Calculated properties

## Cu<sub>2</sub>GeO<sub>3</sub> [Imm2]
hybrid DFT (HSE06) results
calculated E<sub>g</sub>: 1.30 eV

## KNOF<sub>2</sub> [Pnma]
hybrid DFT (HSE06) results
calculated E<sub>g</sub>: 5.11 eV

## Sc<sub>5</sub>BSe<sub>4</sub> [I4/m]
hybrid DFT (HSE06) results
calculated E<sub>g</sub>: 0.00 eV

## AgRhPuO<sub>6</sub> (silver rhodium plutonium oxide) [C2/c]
hybrid DFT (HSE06) results
calculated E<sub>g</sub>: 0.41 eV

## Y-Pt-Ag compound Y<sub>6</sub>Pt<sub>5</sub>Ag [Immm]
DFT (r2SCAN) results
calculated E<sub>g</sub>: 0.00 eV

## Rb2KMoF6 [Fm-3m]
hybrid DFT (HSE06) results
calculated E<sub>g</sub>: 3.82 eV

## Ce2SBr2 [R-3m]
hybrid DFT (HSE06) results
calculated E<sub>g</sub>: 0.00 eV

## NaPb<sub>2</sub>GaBr<sub>6</sub> (sodium lead gallium bromide) [R3]
hybrid DFT (HSE06) results
calculated E<sub>g</sub>: 3.17 eV

## PaNpPu<sub>2</sub>S<sub>4</sub> (protactinium neptunium plutonium sulfide) [P2/m]
hybrid DFT (HSE06) results
calculated E<sub>g</sub>: 0.00 eV

## cubic antiperovskite Rb<sub>3</sub>OBr
hybrid DFT (HSE06) results
calculated E<sub>g</sub>: 1.61 eV

## LaCoAs<sub>2</sub> (lanthanum cobalt arsenide) [P4/nmm]
DFT (r2SCAN) results
calculated E<sub>g</sub>: 0.00 eV

## CsRb<sub>2</sub>PdF<sub>6</sub> (cesium rubidium palladium fluoride) [P2<sub>1</sub>/c]
DFT (r2SCAN) results
calculated E<sub>g</sub>: 1.09 eV

## Cs<sub>3</sub>MoSe<sub>3</sub> (cesium molybdenum selenide) [C2/m]
hybrid DFT (HSE06) results
calculated E<sub>g</sub>: 1.65 eV

## Cs<sub>3</sub>AcV<sub>2</sub>S<sub>8</sub> (cesium actinium vanadium sulfide) [P-3m1]
r2SCAN+rVV10 results
calculated E<sub>g</sub>: 1.60 eV

## SnIrTe [P21/c]
DFT (r2SCAN) results
calculated E<sub>g</sub>: 0.65 eV

## Cs2Mg2Te2Se [C2/m]
r2SCAN+rVV10 results
calculated E<sub>g</sub>: 2.87 eV

## YbAg<sub>3</sub>Cl<sub>6</sub> (ytterbium silver chloride) [P-1]
hybrid DFT (HSE06) results
calculated E<sub>g</sub>: 2.19 eV

## RbVS<sub>2</sub> (rubidium vanadium sulfide) [C2/c]
hybrid DFT (HSE06) results
calculated E<sub>g</sub>: 2.00 eV

## CuFe<sub>3</sub>P<sub>4</sub>O<sub>16</sub> [Pm]
hybrid DFT (HSE06) results
calculated E<sub>g</sub>: 1.43 eV

## Zr<sub>4</sub>CON<sub>2</sub> [P2/m]
hybrid DFT (HSE06) results
calculated E<sub>g</sub>: 0.00 eV

## AgPdPtF<sub>6</sub> (silver palladium platinum fluoride) [P4<sub>2</sub>nm]
hybrid DFT (HSE06) results
calculated E<sub>g</sub>: 1.25 eV

## CoIrTe₄ [P2/m]
hybrid DFT (HSE06) results
calculated E<sub>g</sub>: 0.00 eV

## PdFr<sub>2</sub>Po<sub>2</sub> [Immm]
r2SCAN+rVV10 results
calculated E<sub>g</sub>: 0.60 eV

## Sc<sub>5</sub>AsTe<sub>5</sub> [C2/m]
hybrid DFT (HSE06) results
calculated E<sub>g</sub>: 0.00 eV